neodymium scandium selenide (NdScSe<sub>3</sub>) [#62]; GGA-PBE; calculated density: 5.55 g/cm^3; signed distance to the hull of all other phases (positive above): 0 meV per atom
B1 Ge2 Ir3 Mn3 [#189]; r²SCAN; calculated density: 12.32 g/cm^3; signed distance to the hull of all other phases (positive above): 6 meV per atom; cohesive energy (E<sub>coh</sub>): 5.42 eV per atom; electronic density of states at the Fermi level N(E<sub>F</sub>): 0.17 per eV per atom
thallium yttrium fluoride (TlY<sub>2</sub>F<sub>7</sub>) [#12]; GGA-PBE; calculated density: 5.93 g/cm^3; signed distance to the hull of all other phases (positive above): 45 meV per atom; cohesive energy (E<sub>coh</sub>): 5.47 eV per atom
scandium rhodium arsenide (ScRhAs) [#62]; r²SCAN; calculated density: 7.53 g/cm^3; signed distance to the hull of all other phases (positive above): -78 meV per atom; cohesive energy (E<sub>coh</sub>): 5.32 eV per atom; electronic density of states at the Fermi level N(E<sub>F</sub>): 0.73 per eV per atom
Ni1 O6 Po1 Sr2 [#14]; r²SCAN+U; calculated density: 6.77 g/cm^3; signed distance to the hull of all other phases (positive above): -15 meV per atom
thallium chromium telluride (TlCr<sub>5</sub>Te<sub>8</sub>) [#12]; r²SCAN; calculated density: 6.46 g/cm^3; signed distance to the hull of all other phases (positive above): 5 meV per atom; cohesive energy (E<sub>coh</sub>): 3.14 eV per atom; electronic density of states at the Fermi level N(E<sub>F</sub>): 0.29 per eV per atom
WCo7P2 [I4/mmm]; r²SCAN; calculated density: 9.73 g/cm^3; cohesive energy (E<sub>coh</sub>): 4.99 eV per atom; electronic density of states at the Fermi level N(E<sub>F</sub>): 0.475 per eV per atom
N2 Se3 Tb4 [#12]; GGA-PBE; calculated density: 7.08 g/cm^3; signed distance to the hull of all other phases (positive above): -15 meV per atom
Al1 H6 O6 V1 [#1]; GGA-PBEsol; calculated density: 3.12 g/cm^3; electronic density of states at the Fermi level N(E<sub>F</sub>): 0.30 per eV per atom
praseodymium platinum boride (PrPt<sub>4</sub>B) [#191]; r²SCAN; calculated density: 15.56 g/cm^3; signed distance to the hull of all other phases (positive above): 3 meV per atom; electronic density of states at the Fermi level N(E<sub>F</sub>): 0.30 per eV per atom
orthorhombic Al4Ga2Mn6Y [Amm2, No. 38]; r²SCAN; calculated density: 5.39 g/cm^3; cohesive energy (E<sub>coh</sub>): 3.63 eV per atom; electronic density of states at the Fermi level N(E<sub>F</sub>): 0.34 per eV per atom
Ba2Ge2VO7Cl [P4bm]; r²SCAN+U; calculated density: 4.84 g/cm^3
indium triphosphide [#166]; r²SCAN; calculated density: 4.23 g/cm^3; cohesive energy (E<sub>coh</sub>): 3.28 eV per atom; electronic density of states at the Fermi level N(E<sub>F</sub>): 0.10 per eV per atom
Cu2 Na2 O6 Te1 [#12]; r²SCAN; calculated density: 4.88 g/cm^3; signed distance to the hull of all other phases (positive above): -12 meV per atom; cohesive energy (E<sub>coh</sub>): 3.94 eV per atom
Al1 Fe2 H4 Mn1 O8 [#4]; r²SCAN; calculated density: 4.25 g/cm^3; signed distance to the hull of all other phases (positive above): 35 meV per atom; cohesive energy (E<sub>coh</sub>): 4.76 eV per atom
calcium cobalt oxide (Ca<sub>2</sub>CoO<sub>4</sub>) [#227]; r²SCAN+U; calculated density: 3.66 g/cm^3; signed distance to the hull of all other phases (positive above): 186 meV per atom
Dy1 La1 Mg1 S5 Sr1 [#36]; GGA-PBE; calculated density: 4.49 g/cm^3; signed distance to the hull of all other phases (positive above): 26 meV per atom
lanthanum iron antimonide (LaFeSb<sub>2</sub>) [#129]; r²SCAN; calculated density: 7.15 g/cm^3; signed distance to the hull of all other phases (positive above): 90 meV per atom; cohesive energy (E<sub>coh</sub>): 4.11 eV per atom; electronic density of states at the Fermi level N(E<sub>F</sub>): 0.39 per eV per atom
K2OsNCl5 [I4mm]; GGA-PBE; calculated density: 3.12 g/cm^3; signed distance to the hull of all other phases (positive above): 99 meV per atom; cohesive energy (E<sub>coh</sub>): 3.53 eV per atom
strontium vanadium molybdenum oxide (Sr<sub>2</sub>VMoO<sub>6</sub>) [#42]; r²SCAN+U; calculated density: 5.67 g/cm^3; signed distance to the hull of all other phases (positive above): 17 meV per atom
palladium(II) fluoride [#14]; r²SCAN; calculated density: 6.20 g/cm^3; signed distance to the hull of all other phases (positive above): 13 meV per atom; cohesive energy (E<sub>coh</sub>): 3.35 eV per atom [measured: PdF2 (phase not stated): density = 5.8 g/cm³ (293 K), cohesive energy = 3.46 eV per atom (heats of formation)]
EuGa2H8 [C2/m]; r²SCAN; calculated density: 3.65 g/cm^3; signed distance to the hull of all other phases (positive above): 66 meV per atom; cohesive energy (E<sub>coh</sub>): 2.59 eV per atom
sodium palladium hydride (Na<sub>2</sub>PdH<sub>4</sub>) [#139]; r²SCAN; calculated density: 2.87 g/cm^3; cohesive energy (E<sub>coh</sub>): 2.54 eV per atom
ruthenium hafnium germanide (Ru<sub>2</sub>HfGe) [#225]; GGA-PBE; calculated density: 12.27 g/cm^3; cohesive energy (E<sub>coh</sub>): 6.53 eV per atom; electronic density of states at the Fermi level N(E<sub>F</sub>): 0.03 per eV per atom